Calculated properties

* monoclinic HfO2 (P21/c, No. 14), lithium-indium pair (Li(i)–In(Hf)), charge +1, spin 1/2, about C1 symmetry, nucleus: Li with 5 O at 1.84 to 2.13 Å, 1 In at 2.36 Å and 1 Hf at 2.62 Å, part of the defect, 6.38 Å from the atom with the most spin: HSE ⁷Li isotropic hyperfine coupling constant -0.14 MHz, axial component b of the ⁷Li hyperfine tensor (A∥ = A_iso + 2b) 0.29 MHz, e²qQ/h for ⁷Li -0.28 MHz, asymmetry parameter of the electric-field-gradient (EFG) tensor 0.76, Voronoi spin population of the atom 0.000 electrons
* beta-Ga2O3, lithium-zinc pair (Li(i)–Zn(Ga)), charge +1, spin 1/2, on the Ga site with 4 O at a mean 1.84 Å, about C1 symmetry, nucleus: Li with 4 O at 1.74 to 2.12 Å, 1 Ga at 2.27 Å and 1 Zn at 2.27 Å, part of the defect, 3.55 Å from the atom with the most spin: r2SCAN on HSE06 geometries ⁷Li isotropic hyperfine coupling constant -0.17 MHz, axial component b of the ⁷Li hyperfine tensor (A∥ = A_iso + 2b) 0.43 MHz, e²qQ/h for ⁷Li -0.32 MHz, Voronoi spin population of the atom 0.000 electrons